Calculated properties

When amorphous Sn-Si-Zn-O (cation ratio Sn:Si:Zn = 79:13:8) is calculated with r2SCAN+rVV10 (remark: a learned potential made the glass), the mean Born charge (O) is -1.99 e, the mean Born charge (Si) is 3.40 e, the mean Born charge (Sn) is 4.06 e and the mean Born charge (Zn) is 2.26 e.
When amorphous indium zinc zirconium oxide (In<sub>0.48</sub>Zn<sub>0.26</sub>Zr<sub>0.26</sub>O<sub>1.5</sub>) is calculated with r2SCAN+rVV10 (remark: a learned potential made the glass), the mean Born charge (In) is 3.28 e, the mean Born charge (O) is -2.29 e, the mean Born charge (Zn) is 2.16 e and the mean Born charge (Zr) is 4.95 e.
When amorphous Ge47As16Se37 is calculated with r2SCAN+rVV10 (remark: a learned potential made the glass), the mean Born charge (As) is -0.62 e, the mean Born charge (Ge) is 1.73 e and the mean Born charge (Se) is -1.98 e.
We ran r2SCAN+rVV10 on amorphous Sb-Se-As (39 at.% Se and 19 at.% As, balance Sb) (remark: a learned potential made the glass) and found that its mean Born charge (As) is -0.30 e, its mean Born charge (Sb) is 2.32 e and its mean Born charge (Se) is -2.38 e.
When amorphous Si-Se-As (36 at.% Se and 28 at.% As, balance Si) is calculated with r2SCAN+rVV10 (remark: a learned potential made the glass), the mean Born charge (As) is -0.36 e, the mean Born charge (Se) is -1.35 e and the mean Born charge (Si) is 1.64 e.
When amorphous aluminum silicon lanthanum oxide (Al<sub>0.65</sub>Si<sub>0.19</sub>La<sub>0.16</sub>O<sub>1.595</sub>) is calculated with r2SCAN+rVV10 (remark: a learned potential made the glass), the mean Born charge (Al) is 2.75 e, the mean Born charge (La) is 3.93 e, the mean Born charge (O) is -1.90 e and the mean Born charge (Si) is 3.20 e.
When amorphous B50Si50 oxynitride with 15% N is calculated with r2SCAN+rVV10 (remark: a learned potential made the glass; the cells have voids), the mean Born charge (B) is 2.19 e, the mean Born charge (N) is -1.91 e, the mean Born charge (O) is -1.63 e and the mean Born charge (Si) is 3.26 e.
We ran r2SCAN+rVV10 on amorphous germanium zirconium niobium silicon oxide (Ge<sub>0.44</sub>Zr<sub>0.31</sub>Nb<sub>0.18</sub>Si<sub>0.07</sub>O<sub>2.09</sub>) (remark: a learned potential made the glass) and found that its mean Born charge (Ge) is 3.66 e, its mean Born charge (Nb) is 5.44 e, its mean Born charge (O) is -2.12 e, its mean Born charge (Si) is 3.60 e and its mean Born charge (Zr) is 5.09 e.
When amorphous silicon phosphorus potassium oxide (Si<sub>0.5</sub>P<sub>0.3</sub>K<sub>0.2</sub>O<sub>1.85</sub>) is calculated with r2SCAN+rVV10 (remark: a learned potential made the glass), the mean Born charge (K) is 1.21 e, the mean Born charge (O) is -1.54 e, the mean Born charge (P) is 3.30 e and the mean Born charge (Si) is 3.25 e.
When amorphous (Si<sub>0.58</sub>Ge<sub>0.3</sub>Zr<sub>0.12</sub>)O<sub>2</sub> is calculated with r2SCAN+rVV10 (remark: a learned potential made the glass; the cells have voids), the mean Born charge (Ge) is 3.28 e, the mean Born charge (O) is -1.72 e, the mean Born charge (Si) is 3.32 e and the mean Born charge (Zr) is 4.33 e.
We ran r2SCAN+rVV10 on amorphous Hf52Zr39La9 oxide (remark: a learned potential made the glass) and found that its mean Born charge (Hf) is 5.01 e, its mean Born charge (La) is 4.36 e, its mean Born charge (O) is -2.53 e and its mean Born charge (Zr) is 5.05 e.
We ran r2SCAN+rVV10 on amorphous Zr<sub>21.3</sub>Hf<sub>15</sub>Ba<sub>3.2</sub>O<sub>30.3</sub>N<sub>30.3</sub> (remark: a learned potential made the glass) and found that its mean Born charge (Ba) is 2.93 e, its mean Born charge (Hf) is 4.76 e, its mean Born charge (N) is -3.37 e, its mean Born charge (O) is -2.76 e and its mean Born charge (Zr) is 4.90 e.
When amorphous hafnium niobium bismuth oxide (Hf<sub>0.69</sub>Nb<sub>0.25</sub>Bi<sub>0.06</sub>O<sub>2.095</sub>) is calculated with r2SCAN+rVV10 (remark: a learned potential made the glass), the mean Born charge (Bi) is 4.38 e, the mean Born charge (Hf) is 5.11 e, the mean Born charge (Nb) is 5.71 e and the mean Born charge (O) is -2.48 e.
We ran r2SCAN+rVV10 on amorphous Ge38Se34S28 (remark: a learned potential made the glass) and found that its mean Born charge (Ge) is 2.37 e, its mean Born charge (S) is -1.59 e and its mean Born charge (Se) is -1.36 e.
When amorphous tantalum aluminum oxide (Ta<sub>0.73</sub>Al<sub>0.27</sub>O<sub>2.23</sub>) is calculated with r2SCAN+rVV10 (remark: a learned potential made the glass), the mean Born charge (Al) is 3.26 e, the mean Born charge (O) is -2.28 e and the mean Born charge (Ta) is 5.75 e.
We ran r2SCAN+rVV10 on amorphous aluminum silicon titanium oxide (Al<sub>0.61</sub>Si<sub>0.25</sub>Ti<sub>0.14</sub>O<sub>1.695</sub>) (remark: a learned potential made the glass) and found that its mean Born charge (Al) is 2.87 e, its mean Born charge (O) is -1.85 e, its mean Born charge (Si) is 3.30 e and its mean Born charge (Ti) is 4.05 e.